Calculated properties

At the DD-PBE0 on HSE06 geometries level, Rh on Hf's site in monoclinic HfO2 [P21/c] (charge +1, spin 1, about C1 symmetry) shows a net spin on all the Hf atoms of 0.00 electrons, a net spin on all the O atoms of 0.86 electrons and a net spin on all the Rh atoms of 1.14 electrons.

According to r²SCAN, an In atom (bonded to 5 O; to 4 O without the defect; 2.99 Å from the defect) at interstitial H (charge -1; as a hydroxyl; nearest metals In at 2.6 Å, In at 2.6 Å, In at 3.0 Å, In at 3.0 Å and Ga at 3.2 Å) in amorphous In-Ga-O with In:Ga = 3:1 (remark: such values missed their lab check, which had only other elements; a learned potential made the glass; it may ionize in a larger cell; metals trap two of the electrons, and in HSE06 such forms are almost never as stable as charge +1; includes a lasting rearrangement of the glass) has a quadrupole coupling C_Q of ¹¹⁵In of 307 MHz and a field-gradient asymmetry η of 0.43.

According to LDA, (Be, Sn)-codoped w-AlN with Be on 16.7% and Sn on 16.7% of cation sites (no applied stress, one quasirandom Al₃₂Be₈Sn₈N₄₈ supercell, single-domain homogeneous reversal by way of the h-BN-type structure) (remark: not checked against measurements) has a switching barrier of 270.5 meV per formula unit, an energy of the reversed state relative to the start, with the dopants left in place of -2.8 meV per formula unit and a spontaneous polarization (half the charge switched along c) of 135.4 μC/cm².

At the r²SCAN level, a defect pair of a hydrogen interstitial and a hydrogen interstitial in InP (charge 0, D2d symmetry, local vibrational mode: the highest of 3, mainly a stretch of H-H) shows an isotope shift of the harmonic wavenumber (D in place of H at both of the defect's H) of -1218.4 cm-1 and a harmonic H/D wavenumber ratio (D in place of H at both of the defect's H) of 1.414.